We ran DFT (PBEsol) on FeN2 (space group Pnnm) and found that its unit-cell edge length a is 3.823 Å, its b is 4.565 Å, its lattice constant c is 2.528 Å, its crystallographic density Dx is 6.312 g/cm3, its mean nearest-neighbour distance is 1.522 Å and its mean nearest-neighbour distance of N is 1.327 Å.
When a GeNbPt(010) slab (space group Pnma, #62) (5.9-Å-thick slab) is calculated with r2SCAN meta-GGA, the mean nearest-neighbour distance is 2.509 Å, the slab thickness between the outermost nuclei is 4.530 Å and the closest atom–atom distance is 2.450 Å.
When a (110) film of V2MoMn (about 8 Å thick, with Hf for the outermost Mn) is calculated with HSEsol, the calculated bandgap energy is 0.0 eV.
We ran HSE06 hybrid DFT on a neutral missing In atom (v_In) (site 4 of 5) in AlAsIn₅N₅ (space group P3m1, #156) (36-atom simulation cell) and found that its calculated occupied-unoccupied gap is 0.000 eV.
When an ordered Ga₀.₄Al₀.₆P(11-20) slab (space group R3m, #160) (3.9-Å-thick slab) is calculated with DFT (PBEsol), the ionisation energy is 5.8 eV.
We ran PBEsol+DMFT on neutral interstitial H (Hᵢ) in L12 CrPd₃ (space group Pm-3m, #221) (32-atom simulation cell) and found that its maximum PM-phase persistent d-shell moment is 4.394 Bohr magnetons and its maximum equal-time d-shell moment is 4.475 Bohr magnetons.
When an AuSc₄Se₃(010) slab (space group P2/c, #13) (7.7-Å-thick slab) is calculated with optB88-vdW, the WF is 3.2 eV.
When a neutral missing As atom (v_As) (site 2 of 4) in ordered In₀.₈Ga₀.₂As₀.₈Sb₀.₂ (space group Imm2, #44) (30-atom simulation cell, with respect to the elemental phases) is calculated with PET-OMat-S+D3(BJ) (machine-learned potential), the formation energy is 2.1 eV.